Formula, Case, Functional, Remark, Result
α-cristobalite SiO2(101) at a single-silanol coverage of 4.9 groups/nm², "etch step (*O)Si(CH3)3 + HF(g) → *OH + SiF(CH3)3(g) (HF breaking the last Si-O back bond), 1.63 nm² slab model", HSE06-D3(BJ)//r²SCAN+rVV10 with a ωB97M-V cluster correction, r2SCAN+rVV10 missed its lab check on barriers; a lower path may exist, E_a (from the adsorbed state) 1.47 eV; barrier height relative to the separated reactants 0.84 eV; reverse activation energy relative to the adsorbed products 1.49 eV
N on O's site in amorphous InGaZnO4 of low density (5.24 g/cm³), "at an O site originally bonded to Ga at 1.84 Å, Ga at 1.84 Å, Zn at 2.04 Å", HSE06 (relaxed in HSE06), "a learned potential made the glass; not checked against measurements, and a related check on crystals missed; one site in one model", "incorporation energy of ½N2 into the O vacancy (initial charge 0, final charge -1, Fermi energy at the CBM, negative if exothermic) 0.55 eV; incorporation energy of ½N2 into the O vacancy (initial charge +2, final charge -1, Fermi energy at the CBM, negative if exothermic) -0.46 eV"